First-principles data

Q: What does LDA give for CoNiAgAl3 in I4/mmm?
A: The N(E) within ~0.4 eV of EF is 0.487 states/eV per atom.

Task: estimate the r2SCAN+rVV10 result for NbSTe in Cm (pressure: 3 GPa) (remark: doubtful: the average over energy may be far from the value at the Fermi level itself, and can even change the other way).
Answer: N(E) within ~0.4 eV of EF 0.615 states/eV per atom

Task: estimate the PBEsol+SOC result for the Ni-Pt-Au-Zn compound NiPtAuZn in P4/mmm (ferromagnetically ordered).
Answer: N(E) within ~0.4 eV of EF 0.946 states/eV per atom, maximum spin magnetic moment on a single atom 0.151 μ_B and maximum absolute site-resolved orbital moment m_orb 0.008 μ_B

Task: estimate the LDA result for the copper sulfide CuS in P2_1/c (in the unit cell of AuS).
Answer: N(E) within ~0.4 eV of EF 0.550 states/eV per atom